[r2SCAN+U] Cr3FO12Sr5 [P21, #4]: heat capacity per unit mass at constant volume and 298 K = 0.513 J g⁻¹ K⁻¹
[DFT (r2SCAN)] gamma-CuMoO4: heat capacity per unit mass at constant volume and 298 K = 0.503 J g⁻¹ K⁻¹